PBEsol run on GaAl2N3, thin film exposing the (010) face, around 14 Å thick, {110} surface in the parent cubic setting, substitutional In on the outermost Al sites finished: computed electronic band gap = 0.3 eV